| Formula | Space group | Theory | Result |
|---|---|---|---|
| C12H11N3O | P21 | r2SCAN+rVV10 | mean C Bader volume 10.7 Å^3; mean H Bader volume 5.7 Å^3; mean O Bader volume 14.8 Å^3; mean N Bader volume 12.8 Å^3 |
| SrAu4Ge3 | P4/mmm | DFT (r2SCAN) | mean Sr Bader volume 18.4 Å^3; mean Au Bader volume 23.6 Å^3; mean Ge Bader volume 17.7 Å^3 |
| La$_{4}$As$_{2}$SeS | Imma, orthorhombic | r2SCAN+rVV10 | mean La Bader volume 23.0 Å^3; mean As Bader volume 34.4 Å^3; mean Se Bader volume 33.1 Å^3; mean S Bader volume 30.4 Å^3 |
| YZnPO | R-3m | DFT (r2SCAN) | mean Y Bader volume 13.5 Å^3; mean Zn Bader volume 12.9 Å^3; mean P Bader volume 24.4 Å^3; mean O Bader volume 14.9 Å^3 |